HSE06 + transition-state theory with r2SCAN prefactors run on interstitial hydrogen in amorphous InGaZnO4 quenched at 3 K/ps, 168-atom sample no. 1 (remark: a learned potential made the glass; the activation energy is too high, to judge by measurements; corrected for the glass's own relaxation) finished: log10 D (cm²/s) at 100 °C, q = +1 = -18.7, log10 D (cm²/s) at 200 °C, q = +1 = -14.8, log10 D (cm²/s) at 300 °C, q = +1 = -12.3